r²SCAN run on CeRh2Sn2(100) surface (P4/nmm, #129), 4.4 Å thin film finished: magnetic moment per atom = 0.10 μB/atom
r²SCAN run on DyAl, (110) slab, thickness ≈ 10 Å, Lu substituted for the outermost Dy finished: magnetic moment per atom = 1.22 μB/atom
HSE06 run on RbCr5S8 (C2/m, #12) finished: magnetic moment per atom = 1.07 μB/atom
PBEsol run on MnNiSn(110) surface (F-43m, #216), 8.2 Å thin film finished: magnetic moment per atom = 1.30 μB/atom